Calculated properties

Within r2SCAN+rVV10, Tb$_7$MnI$_{12}$ (#148) is found to have a nearest neighbours (Tb–Mn) of 2.69 Å and a nearest neighbours (Tb–I) of 3.04 Å. Within DFT-r2SCAN, Y$_2$Ge$_9$ (#59) is found to have a nearest neighbours (Ge–Ge) of 2.48 Å and a nearest neighbours (Y–Ge) of 2.93 Å. Within DFT-r2SCAN, Ag2RhV2S6 (P-1) is found to have a nearest neighbours (V–S) of 2.26 Å, a nearest neighbours (Ag–S) of 2.36 Å and a nearest neighbours (Rh–S) of 2.36 Å. Within r2SCAN+rVV10, CHKN$_2$ (#19) is found to have a nearest neighbours (N–H) of 1.03 Å, a nearest neighbours (C–N) of 1.19 Å and a nearest neighbours (K–N) of 2.80 Å. MnFe (Pmmn) was studied in DFT-r2SCAN, where its nearest neighbours (Fe–Fe) equals 2.50 Å and its nearest neighbours (Mn–Mn) equals 2.50 Å. Within DFT-r2SCAN, Sc$_7$Ni$_2$S$_2$ (#44) is found to have a nearest neighbours (Sc–Ni) of 2.54 Å and a nearest neighbours (Sc–S) of 2.68 Å. Within r2SCAN+rVV10, C$_5$H$_6$N$_6$ (#13) is found to have a nearest neighbours (C–H) of 1.08 Å and a nearest neighbours (C–N) of 1.32 Å. Within r2SCAN+rVV10, Zr2I3Br3 (P-62m) is found to have a nearest neighbours (Zr–Br) of 2.68 Å and a nearest neighbours (Zr–I) of 2.93 Å. Within DFT-r2SCAN, Na$_6$PtAs$_2$ (#166) is found to have a nearest neighbours (Pt–As) of 2.48 Å, a nearest neighbours (Na–As) of 2.90 Å and a nearest neighbours (Na–Na) of 3.02 Å. Within r2SCAN+rVV10, rhombohedral graphite (C) (#166) is found to have a nearest neighbours (C–C) of 1.42 Å. Within DFT-r2SCAN, La$_3$Co (#63) is found to have a nearest neighbours (La–Co) of 2.68 Å. Within r2SCAN+rVV10, Na$_2$Ca$_3$Br$_6$Cl$_2$ (#166) is found to have a nearest neighbours (Ca–Cl) of 2.74 Å, a nearest neighbours (Ca–Br) of 2.88 Å and a nearest neighbours (Na–Br) of 2.99 Å. Within DFT-r2SCAN, Mg8IrBi2 (C2/m) is found to have a nearest neighbours (Mg–Ir) of 2.62 Å, a nearest neighbours (Mg–Mg) of 2.88 Å and a nearest neighbours (Mg–Bi) of 3.02 Å. Within r2SCAN+rVV10, Ag$_3$OsBr$_8$ (#21) is found to have a nearest neighbours (Os–Br) of 2.48 Å and a nearest neighbours (Ag–Br) of 2.65 Å. Cr$_2$FeGaN (#123) was studied in DFT-r2SCAN, where its nearest neighbours (Fe–N) equals 1.90 Å, its nearest neighbours (Cr–N) equals 1.99 Å and its nearest neighbours (Cr–Ga) equals 2.75 Å. Within DFT-r2SCAN, BaLa$_2$Ag$_3$ (#123) is found to have a nearest neighbours (La–Ag) of 3.21 Å and a nearest neighbours (Ba–Ag) of 3.61 Å. Within r2SCAN+U+rVV10, Rb$_4$CrBr$_6$ (#128) is found to have a nearest neighbours (Cr–Br) of 2.54 Å and a nearest neighbours (Rb–Br) of 3.37 Å. Sr$_2$MnMoO$_6$ (#87) was studied in r2SCAN+U, where its nearest neighbours (Mo–O) equals 1.92 Å, its nearest neighbours (Mn–O) equals 2.13 Å and its nearest neighbours (Sr–O) equals 2.58 Å. Tl$_3$Ca$_2$NpTe$_6$ (#12) was studied in r2SCAN+rVV10, where its nearest neighbours (Np–Te) equals 3.03 Å, its nearest neighbours (Ca–Te) equals 3.17 Å and its nearest neighbours (Tl–Te) equals 3.36 Å. Within DFT-r2SCAN, La2Ni2In (P4/mbm) is found to have a nearest neighbours (Ni–Ni) of 2.51 Å, a nearest neighbours (La–Ni) of 2.95 Å and a nearest neighbours (Ni–In) of 3.05 Å. Pd8P2Te (C2/m) was studied in DFT-r2SCAN, where its nearest neighbours (Pd–P) equals 2.31 Å and its nearest neighbours (Pd–Te) equals 2.74 Å. La$_5$Sn$_3$I (#193) was studied in DFT-r2SCAN, where its nearest neighbours (La–I) equals 3.26 Å and its nearest neighbours (La–Sn) equals 3.30 Å. Within DFT-r2SCAN, Hf$_2$CoNiIr$_2$Al$_2$ (#115) is found to have a nearest neighbours (Co–Al) of 2.67 Å, a nearest neighbours (Ir–Al) of 2.67 Å, a nearest neighbours (Hf–Ir) of 2.68 Å and a nearest neighbours (Hf–Ni) of 2.68 Å. CsAgNpSe3 (Cmcm) was studied in r2SCAN+rVV10, where its nearest neighbours (Ag–Se) equals 2.59 Å, its nearest neighbours (Np–Se) equals 2.86 Å and its nearest neighbours (Cs–Se) equals 3.59 Å. Within DFT-r2SCAN, Tm3Ir4Ge13 (Pm-3n) is found to have a nearest neighbours (Ir–Ge) of 2.48 Å, a nearest neighbours (Ge–Ge) of 2.57 Å and a nearest neighbours (Tm–Ge) of 3.10 Å. RuRh6Pd (P4/mmm) was studied in DFT-r2SCAN, where its nearest neighbours (Rh–Rh) equals 2.66 Å, its nearest neighbours (Ru–Rh) equals 2.66 Å and its nearest neighbours (Rh–Pd) equals 2.69 Å. MgZrZnIn (#47) was studied in DFT-r2SCAN, where its nearest neighbours (Mg–Zn) equals 3.01 Å and its nearest neighbours (Zr–In) equals 3.01 Å. Within DFT-r2SCAN, Cu$_4$In (#87) is found to have a nearest neighbours (Cu–Cu) of 2.54 Å and a nearest neighbours (Cu–In) of 2.68 Å. La$_2$ScAl$_2$ (#127) was studied in DFT-r2SCAN, where its nearest neighbours (Al–Al) equals 2.68 Å, its nearest neighbours (Sc–Al) equals 3.10 Å and its nearest neighbours (La–Al) equals 3.26 Å. Fr$_2$CuI$_4$ (#11) was studied in r2SCAN+rVV10, where its nearest neighbours (Cu–I) equals 2.56 Å and its nearest neighbours (Fr–I) equals 3.80 Å. Within DFT-r2SCAN, SrCaCu$_2$Ga$_2$ (#164) is found to have a nearest neighbours (Cu–Ga) of 2.50 Å, a nearest neighbours (Ca–Cu) of 3.09 Å and a nearest neighbours (Sr–Ga) of 3.35 Å. Within DFT-r2SCAN, Na$_4$Cr$_3$VSe$_8$ (#166) is found to have a nearest neighbours (Cr–Se) of 2.57 Å, a nearest neighbours (V–Se) of 2.59 Å and a nearest neighbours (Na–Se) of 2.95 Å.